DFT results

Formula & Symmetry & System & Functional & Remark & Result \\
\hline
α-cristobalite SiO2(101) with 4.9 single silanols per nm² & - & band of the Al-O stretch of OH bonded to Al (one mode per cell) at the reacting site after the step Al-O-H* + HfCl4 → Al-O-HfCl3* + HCl (earlier: AlMe3 monomer binds at O-H and loses Me as CH4, then H2O replaces the grafted group's Me with OH, releasing CH4 (twice)), 1.6 nm² cell & rev-vdW-DF2 & not checked against measurements; the product may have lower forms; less sure, as it couples to atoms that were held & IR intensity per cell with the field normal to the surface 18 km/mol \\
amorphous In-Ga-Zn oxide (In:Ga:Zn = 1:4:1) & - & O atom (bonded to 3 Ga; 2.56 Å from the defect) at an O vacancy holding two H (charge 0; as two H on metals; the missing O was bonded to 2 Ga and 1 Zn; nearest metals Ga at 1.8 Å, Ga at 2.4 Å, Zn at 2.6 Å, Ga at 3.0 Å and Ga at 3.6 Å) & r2SCAN meta-GGA & not checked against measurements; a learned potential made the glass; includes a lasting rearrangement of the glass; with the core hole its sign may differ & initial-state O 1s core-level shift (CLS) from the mean O binding energy in the defect-free film 0.48 eV; initial-state O 1s core-level binding energy shift relative to the same atom in the defect-free structure 0.60 eV \\
CoCp2 adsorbed on fluorinated monoclinic ZrO2(-111), with 18.0 F per nm² & - & adsorbed as the whole molecule, 0.75 per square nanometre & r²SCAN+rVV10 & the gap nearly closes, so it's sensitive to the cell and method; the surface is metastable, as it has a lower form; a bond of the surface opens & shortest nonbonded H···Zr distance between adsorbate H and surface Zr 3.23 Å; largest adsorption-induced change in Co-C bond length -0.100 Å; largest Δr(C–C) upon adsorption 0.022 Å \\
interstitially incorporated C close to where the SiO$_2$ film meets the 4H-SiC(11$\bar{2}$0) substrate & - & 2.5 Å deep in a-SiO$_2$ from interface 2, coordination 2 O + 1 Si (q = +2), 2 O + 1 Si (q = -2) & HSE06 hybrid DFT & one site in one model; the defect moves or rebonds away from this site & spin-only total magnetic moment of the supercell, charge state +1 1 Bohr magnetons; closest-neighbor bond length of the C atom, to O, charge state +1 1.189 Å; IAO atomic charge of C for the defect in charge state +1 0.33 e; largest atomic Hirshfeld spin population, on C, charge state +1 0.59 Bohr magnetons \\
diamond-cubic Ge (Fd-3m) with 3.12% of its atoms replaced by O (1.4×10²¹ cm⁻³) & - & periodic array of neutral dopants, at the undoped r2SCAN lattice, site symmetry mm2, no spin-orbit coupling, conduction band edge taken at L & TASK on r²SCAN geometries & not checked against measurements; the host is distorted throughout the cell; another form is close in energy, and other methods may prefer it; its carriers are neither clearly free nor bound & undoped-host Γ-valley offset E$_Γ$ − E$_c$ -0.077 eV; energy separation of the Δ valley at 0.81 ΓX from the conduction band edge in the undoped material 0.439 eV \\
the reaction Rh(MeCp)(chd)* → Rh(MeCp)* + chd* on Rh(211) precovered with 7.9 O per nm² & - & 1.78 nm² cell, chd: 1,3-cyclohexadiene & r²SCAN+rVV10//rev-vdW-DF2 & the same calculation in rev-vdW-DF2 missed its lab check on clean surfaces' barriers; the barrier may be too high, as the path starts above the reactants' lowest state; the surface itself rearranges; the layer rearranges into a higher form than its reference, and a lower one may exist; the slab's lower magnetic state isn't used; it binds differently on the clean surface; the clean surface's value is doubtful & transition-state destabilization relative to the clean surface, both energies referenced to the gas (positive = less stable) 2.65 eV \\
monoclinic HfO$_2$ & P2$_1$/c & complex formed by a Si atom occupying a Hf lattice site and a Lu atom occupying a Hf lattice site, charge 0, spin 1/2, about C1 symmetry, nucleus: O with 1 Si at 1.74 Å, 1 Hf at 2.24 Å and 1 Lu at 2.85 Å, 2.12 Å from the atom with the most spin & PBEsol on HSE06 geometries & a lower, rearranged state exists & isotropic ¹⁷O HFCC -44.8 MHz; axial component of the ¹⁷O hyperfine tensor, (A∥ − A$_{iso}$)/2 -68.6 MHz; ¹⁷O C$_Q$ 7.51 MHz; spin-up minus spin-down electron count in the atom's Voronoi cell 0.437 electrons \\
hexagonal La2O3 & P-3m1 & Hf on La's site next to Zr on La's site, charge +2, on the O site with 4 La at 2.37 to 2.45 Å, atom: O with 1 Hf at 2.16 Å, 1 Zr at 2.16 Å and 2 La at 2.53 Å, 2.2 Å from the defect & r²SCAN ΔSCF & such values missed their lab check & O 1s binding energy shift with respect to the corresponding site in the pristine bulk 0.64 eV; O 1s binding energy minus its site-averaged value in the defect-free lattice 0.77 eV; initial-state contribution to the O 1s core-level shift relative to the same site in the perfect crystal 0.53 eV; screening contribution to the O 1s binding-energy shift with respect to the corresponding site in the pristine crystal 0.11 eV \\